We ran r2SCAN meta-GGA on an O atom (bonded to 2 In and 1 Ga; 3.59 Å from the defect) at an O vacancy holding one H (charge +1; as H on metal; the missing O was bonded to 2 Ga and 2 Zn; nearest metals Zn at 1.7 Å, Ga at 1.7 Å, Ga at 2.3 Å, Zn at 2.6 Å and Zn at 3.6 Å) in amorphous InGaZnO4 (a-InGaZnO4) (remark: such values missed their lab check; a learned potential made the glass) and found that its NQCC C_Q for ¹⁷O is 3.33 MHz and its asymmetry ηQ of the quadrupole coupling tensor is 0.71. We ran r²SCAN on HSE06 geometries on C on Al's site next to interstitial H in α-Al2O3 in R-3c (charge +1, spin 1/2, about C1 symmetry, nucleus: H with 1 O at 0.98 Å, part of the defect, 2.16 Å from the atom with the most spin) (remark: this charge is never the stable one) and found that its ¹H Fermi contact coupling is 0.80 MHz, its electron–nuclear dipolar coupling A_dip of ¹H (A∥ = A_iso + 2A_dip) is 4.01 MHz and its spin-up minus spin-down electron count in the atom's Voronoi cell is 0.007 electrons. We ran r²SCAN+rVV10 on the band of the O-H stretch of weakly hydrogen-bonded OH bonded to Si (3 modes per cell) at the reacting site after the step O-H* + SiMe3Cl → O-SiMe2Cl* + CH4 on hydroxylated α-cristobalite SiO2(101) (single silanols, 4.9 OH/nm²) (supercell cross-section 1.6 nm²) (remark: such values missed their lab check in r2SCAN+rVV10; the product may have lower forms) and found that its harmonic vibrational frequency of the band's lowest mode is 3709 cm-1, its max. harmonic freq. in the band is 3749 cm-1, its ν̃_harm (E ⊥ surface) is 3736 cm-1 and its harmonic wavenumber for an electric field parallel to the surface is 3728 cm-1. We ran r2SCAN meta-GGA on the vacancy-Si pair (VGa–SiGa) in GaN (charge -2, atom: N with 1 Si at 1.69 Å and 2 Ga at 1.89 to 1.90 Å, 1.7 Å from the defect) and found that its QTAIM atomic charge of N in the ground state is -1.89 e and its Δq_Bader(N) relative to the pristine bulk is -0.28 e. We ran harmonic transition-state theory on RPBE//rev-vdW-DF2 on the reaction cyclo[CCH(O)CCHCHCH]* → CCHCHCHCCHO* on Mo(111) and found that its log10(kf/s⁻¹) at 200 °C is 4.9, its log10(kf/s⁻¹) at 300 °C is 6.5, its log10(kf/s⁻¹) at 400 °C is 7.5 and its log10(k_−1/s⁻¹), reverse step, T = 300 °C is 1.9. When an O atom (neighbours In at 2.17 Å (which has 6 O), In at 2.20 Å (3 O), In at 2.23 Å (6 O), In at 2.34 Å (6 O); 3.5 Å from the defect) at an O vacancy (charge 0; the missing O was bonded to 3 In; nearest metals In at 1.7 Å, In at 1.8 Å, In at 2.8 Å, In at 3.3 Å and In at 3.7 Å) in amorphous indium-zinc oxide (2:1 In:Zn) is calculated with r2SCAN meta-GGA (remark: such values missed their lab check; a learned potential made the glass), the NQCC C_Q for ¹⁷O is -2.61 MHz and the asymmetry ηQ of the quadrupole coupling tensor is 0.78. We ran r²SCAN+rVV10 on tetrakis(dimethylamido)hafnium adsorbed on a full inhibitor layer of isopropanol (bound by iPrOH → C3H7O* + ½ H2; 3.8 per nm²), less one molecule per cell, on bare (0001) face of ruthenium (simulation cell cross-section 1.57 nm²) (remark: it binds more strongly between the inhibitors; the inhibitors move aside, over an unknown barrier) and found that its nearest-neighbour distance from the molecule's N to surface Ru is 2.21 Å, its nearest-neighbour distance from the molecule's Hf to surface Ru is 2.96 Å, its vertical distance of the precursor's Hf above the undisturbed layer's highest heavy atom is -0.9 Å and its sum of the Bader net atomic charges over the adsorbed molecule is 0.03 e. When a free-standing (110) nanofilm (thickness 0.67 nm) of cubic W in Im-3m (3 layers of atoms, upper face decorated with ordered oxygen adatoms at an areal density of 7 nm⁻²) is calculated with PBEsol on rescaled r²SCAN geometries (remark: this method missed its lab check on elements' work functions), the mean work function φ (upper and lower surfaces) is 5.09 eV. We ran r²SCAN+rVV10 on atomic Cl adsorbed on bare NiSi(010), in the setting Pnma, whose b is the shortest axis (areal density of adsorbates: 0.89 nm⁻²) (remark: the thin slab distorts; the surface is metastable, as it has a lower form) and found that its net charge of the adsorbed species by Bader partitioning is -0.78 e, its work function shift upon adsorption is 0.15 eV and its absolute Hirshfeld spin moment of the adsorbate is 0.00 μ_B. We ran ωB97M-V//ωB97X-D3(BJ) on the gas-phase reaction TaOCl3⁻ → TaCl3⁻ + O (remark: not checked against measurements; a ground state's spin is unsure) and found that its 0 K dissociation energy is 8.32 eV. We ran r2SCAN meta-GGA on Ir in an interstitial position (Ir_i) in baddeleyite-type HfO2 (energetically preferred configuration in each charge state) (remark: not checked against measurements) and found that its lowest eigenvalue of the elastic dipole tensor in charge state -1, with the Fermi level at the VBM (positive for lattice expansion) is 7.8 eV, its middle eigenvalue of the elastic dipole tensor, charge state -1, EF at the valence band maximum (positive for lattice expansion) is 16.9 eV and its highest elastic dipole principal value for the defect with charge -1, Fermi level at the top of the valence band (expansion positive) is 22.4 eV. We ran rev-vdW-DF2 on an ordered monolayer of the phosphonic acid C11H25O3P (R-PO(OH)2 → RPO3H* + H*, R = undecyl, H* on a surface anion) on adsorbate-free anatase TiO2(101) (molecular coverage 5.17 nm⁻², 2 per periodic cell) (remark: this kind of calculation missed its lab check; such changes were mostly too negative; protons moved, so the layer isn't quite the equation's product) and found that its work function shift relative to the uncoated surface, from the vacuum potential step in the absence of band bending is -1.45 eV.